Calculated properties

Formula; Space group; Case; Method; Remark; Result
K4HgAs2; R-3m; -; r2SCAN; -; "theoretical density 3.16 g/cc; formation energy with respect to competing phases -84 meV/atom; cohesive energy 1.94 eV atom⁻¹"
Ta3Co2Ru4B6; P1; -; r2SCAN; -; "theoretical density 11.79 g/cc; formation energy with respect to competing phases 19 meV/atom; cohesive energy 6.89 eV atom⁻¹; total density of states (TDOS) at EF 0.48 per eV per atom"
TiOBr2; Imm2, no. 44; -; r²SCAN+D4; -; magnetic moment per atom 0.0 μB/atom
MoRuZn; P4/mmm; -; r2SCAN; -; "theoretical density 10.16 g/cc; formation energy with respect to competing phases 85 meV/atom; cohesive energy 4.49 eV atom⁻¹; total density of states (TDOS) at EF 0.54 per eV per atom"
PtHf2Se4S2; P3m1, no. 156; -; HSE06; -; calculated smallest valence-to-conduction band separation at the same k-point 1.82 eV
Li2Ag; P-3m1, no. 164; -; r2SCAN; -; formation energy from the elements -0.1 eV atom⁻¹
GeTe; Pnma, no. 62; -; r²SCAN+rVV10; -; electron effective mass m* 0.25 mₑ
ScBr3; R-3; gap: HSE06; the Bethe-Salpeter equation (on r²SCAN's bands, from HSE06's gap); -; optical gap (first bright exciton, based on the HSE06 fundamental gap) 3.42 eV
Ba2CaSb2; P-3m1, no. 164; -; r²SCAN+rVV10; -; calculated energy gap 0.5 eV
Mg2PoI2; R-3m; -; HSE06+D3; -; calculated energy gap 1.7 eV
tetragonal CsPb2Cl5; -; -; r2SCAN; -; clamped-ion permittivity ε∞ computed with the r2SCAN functional 3.79
K4BeP2; R-3m; -; r²SCAN+rVV10 with independent particles and r²SCAN+rVV10's gap, where absorption reaches 1 per μm; by direct transitions alone, 0.77 eV above the indirect gap; photon energy at which the absorption coefficient reaches 1 μm⁻¹ 2.30 eV